Simulation summary

When monoclinic CaAl₃AmO₇ [P2₁] is calculated with DFT (r2SCAN), the total magnetic moment per atom is 0.50 μ_B/atom.
We ran r²SCAN+U on trigonal BaCoOsO₆ [P312] and found that its total magnetic moment per atom is 0.00 μ_B/atom.
When monoclinic LiAgPuS₃ [P2₁/m] is calculated with DFT (r2SCAN), the total magnetic moment per atom is 0.00 μ_B/atom.
When Na3Li2Co3N3 [P-62m] is calculated with DFT (r2SCAN), the total magnetic moment per atom is 0.00 μ_B/atom.
We ran DFT (r2SCAN) on tetragonal Fe₂Rh₅Zn [I4/mmm] and found that its total magnetic moment per atom is 0.00 μ_B/atom.
When orthorhombic Mg₅MnAu₆ [Immm] is calculated with DFT (r2SCAN), the total magnetic moment per atom is 0.00 μ_B/atom.
We ran DFT (r2SCAN) on orthorhombic Na₂Cu₂F₇ [Imma] and found that its total magnetic moment per atom is 0.00 μ_B/atom.
When monoclinic Li₃Cr₂PaTe₆ [C2/m] is calculated with r²SCAN+rVV10, the total magnetic moment per atom is 0.67 μ_B/atom.
When monoclinic Bi₂MgRuO₆ [P2₁/c] is calculated with DFT (r2SCAN), the total magnetic moment per atom is 0.00 μ_B/atom.
We ran DFT (r2SCAN) on monoclinic Mo₂CrPd₈ [C2/m] and found that its total magnetic moment per atom is 0.00 μ_B/atom.
We ran DFT (r2SCAN) on monoclinic Hf₂Zr₃Co₂ [C2/m] and found that its total magnetic moment per atom is 0.00 μ_B/atom.
We ran r²SCAN+U on orthorhombic BaGd₂CrO₅ [Immm] and found that its total magnetic moment per atom is 1.32 μ_B/atom.
We ran r²SCAN+U+rVV10 on trigonal NaPuVBr₆ [P-31c] and found that its total magnetic moment per atom is 0.89 μ_B/atom.
When monoclinic Rb₃Mn₂S₄ [C2/c] is calculated with r²SCAN+rVV10, the total magnetic moment per atom is 0.00 μ_B/atom.
When monoclinic Cs₂MgU₂Se₆ [C2/m] is calculated with r²SCAN+rVV10, the total magnetic moment per atom is 0.36 μ_B/atom.
When triclinic C₁₀H₁₃CuN₃O₆ [P-1] is calculated with r²SCAN+rVV10, the total magnetic moment per atom is 0.00 μ_B/atom.
We ran DFT (r2SCAN) on tetragonal TiNi₉Al₂ [P4/mmm] and found that its total magnetic moment per atom is 0.14 μ_B/atom.
We ran DFT (r2SCAN) on orthorhombic TaCo₆Zn₅ [Cmmm] and found that its total magnetic moment per atom is 0.00 μ_B/atom.
We ran r²SCAN+U on rhombohedral Mg₃Ni₃PdO₈ [R-3m] and found that its total magnetic moment per atom is 0.00 μ_B/atom.
We ran r²SCAN+U on triclinic MgV₄O₄(PO₄)₄ [P-1] and found that its total magnetic moment per atom is 0.07 μ_B/atom.
We ran r²SCAN+U on tetragonal NH₄CuCl₃ [P-4m2] and found that its total magnetic moment per atom is 0.00 μ_B/atom.
When TiVO4 [C2] is calculated with r²SCAN+U, the total magnetic moment per atom is 0.17 μ_B/atom.
We ran DFT (r2SCAN) on La2FeNiSi4 [Amm2] and found that its total magnetic moment per atom is 0.00 μ_B/atom.
When tetragonal Zr₂CrNiIr₂Al₂ [P-4m2] is calculated with DFT (r2SCAN), the total magnetic moment per atom is 0.25 μ_B/atom.